According to DFT-HSE06, ordered Zr$_{0.5}$Ti$_{0.5}$Mn$_{2}$ [P$\bar{3}$m1] has a N(E) within ~0.4 eV of E$_{F}$ of 0.808 states/eV per atom.
According to DFT (LDA), the neutral H interstitial ($\mathrm{H_{i}}$) in Zr$_{7}$In [Fm$\bar{3}$m] (32-atom simulation cell) has a N(E) within ~0.4 eV of E$_{F}$ of 1.381 states/eV per atom.
At the TM level, V$_{3}$Cr$_{5}$ [Cmmm] shows a N(E) within ~0.4 eV of E$_{F}$ of 0.799 states/eV per atom.
At the DFT-r2SCAN level, Ti3VO6 [R3] shows a N(E) within ~0.4 eV of E$_{F}$ of 0.380 states/eV per atom, a spin polarization near E$_{F}$ of -57.41 %, a maximum spin magnetic moment on a single atom of 2.157 μ_B and a V$_{2}$O$_{3}$–Ti$_{2}$O$_{3}$ mixing energy (R$\bar{3}$c endmembers as reference) of -43.55 meV atom⁻¹.
According to MS-B86bl, Ta$_{2}$NbO$_{6}$ [P4$_{2}$/mnm] has a N(E) within ~0.4 eV of E$_{F}$ of 0.285 states/eV per atom.
According to SG4, a neutral missing Ga atom ($\mathrm{v_{Ga}}$) (next to 2 N) in Ga$_{2}$NAs [Cm] (32-atom simulation cell) has a N(E) within ~0.4 eV of E$_{F}$ of 0.148 states/eV per atom.
At the r²SCAN+SOC level, Mg$_{3}$RuRh$_{2}$Sn$_{3}$ [P$\bar{6}$2m] shows a N(E) within ~0.4 eV of E$_{F}$ of 0.450 states/eV per atom.
According to DFT-PBEsol, vanadium incorporated on the Ga sublattice in MnGa$_{4}$ [R$\bar{3}$m] (substituted fraction x = 1/24) has a N(E) within ~0.4 eV of E$_{F}$ of 0.435 states/eV per atom, a net magnetic moment of the simulation cell (spin only) of 0.005 μ_B and a maximum spin magnetic moment on a single atom of 0.332 μ_B.
According to DFT-HSE06, N incorporated on the O sublattice ($\mathrm{N_{O}}$) (next to 5 Ba and 1 La) in Ba$_{4}$LaO$_{5}$ [I4] (substituted fraction x = 1/15) has a N(E) within ~0.4 eV of E$_{F}$ of 0.166 states/eV per atom.
At the HISS level, Co substituting for Ni (site 3 of 3) in WNi7 [P-6m2] (1 in 21) shows a N(E) within ~0.4 eV of E$_{F}$ of 0.466 states/eV per atom.
According to r²SCAN+SOC, a neutral missing Al atom ($\mathrm{v_{Al}}$) (5-fold site) in Ca$_{2}$Au$_{4}$InAl$_{3}$ [P$\bar{4}$m2] (30-atom simulation cell) has a N(E) within ~0.4 eV of E$_{F}$ of 0.408 states/eV per atom.
According to vdW-DF3-opt2, Sb incorporated on the Pb sublattice ($\mathrm{Sb_{Pb}}$) in Y$_{2}$Au$_{2}$Pb [P4$_{2}$/mnm] (substituted fraction x = 1/8) has a N(E) within ~0.4 eV of E$_{F}$ of 0.501 states/eV per atom.
According to rSCAN, Sb incorporated on the Ge sublattice ($\mathrm{Sb_{Ge}}$) (site 2 of 3) in Nb$_{2}$W$_{2}$Ge$_{3}$Si$_{5}$ [Pmm2] (substituted fraction x = 1/6) has a N(E) within ~0.4 eV of E$_{F}$ of 0.260 states/eV per atom.
According to optB88-vdW, neutral antisite Li on the Zr sublattice ($\mathrm{Li_{Zr}}$) (site 2 of 2) in LiZr$_{3}$ [I4/mmm] (32-atom simulation cell) has a N(E) within ~0.4 eV of E$_{F}$ of 1.058 states/eV per atom.
At the DFT-HSE06 level, WVO4 [P-421m] shows a N(E) within ~0.4 eV of E$_{F}$ of 0.311 states/eV per atom.
At the HSE06+D3(BJ) level, Sn$_{2}$Pt$_{3}$S$_{2}$Se$_{8}$ [P3m1] (remark: doubtful: the average over energy may be far from the value at the Fermi level itself, and can even change the other way) shows a N(E) within ~0.4 eV of E$_{F}$ of 0.061 states/eV per atom.
At the rVV10 level, IrPt$_{2}$S$_{6}$ [C2/m] shows a N(E) within ~0.4 eV of E$_{F}$ of 0.481 states/eV per atom.
At the DFT-r2SCAN level, Sb substituting for Sn in K2TaSnO6 [Fm-3m] (1 in 4) shows a N(E) within ~0.4 eV of E$_{F}$ of 0.420 states/eV per atom.
At the r²SCAN+rVV10 level, Hg incorporated on the Al sublattice ($\mathrm{Hg_{Al}}$) (site 5 of 5) in CoPtNi$_{3}$Al$_{5}$ [P4mm] (substituted fraction x = 1/20) shows a N(E) within ~0.4 eV of E$_{F}$ of 0.448 states/eV per atom.
At the DFT-PBEsol level, Cu incorporated on the Au sublattice ($\mathrm{Cu_{Au}}$) in Au$_{3}$In$_{4}$ [I$\bar{4}$3d] (substituted fraction x = 1/12) (remark: doubtful) shows a N(E) within ~0.4 eV of E$_{F}$ of 0.294 states/eV per atom.
At the r²SCAN+SOC level, Li incorporated on the Ag sublattice ($\mathrm{Li_{Ag}}$) in Mg$_{3}$Ag$_{2}$Ga$_{9}$ [Immm] (x_Li = 16.7%) shows a N(E) within ~0.4 eV of E$_{F}$ of 0.270 states/eV per atom.
According to mBEEF, Ni$_{6}$In$_{2}$BiSb [P$\bar{6}$m2] has a N(E) within ~0.4 eV of E$_{F}$ of 0.567 states/eV per atom.
At the DFT (LDA) level, Ta incorporated on the Mo sublattice ($\mathrm{Ta_{Mo}}$) in MoIr$_{3}$ [P6$_{3}$/mmc] (substituted fraction x = 1/6) shows a N(E) within ~0.4 eV of E$_{F}$ of 0.573 states/eV per atom.
At the AM05 level, TiRu$_{2}$RhAl$_{2}$ [P4mm] shows a N(E) within ~0.4 eV of E$_{F}$ of 0.408 states/eV per atom.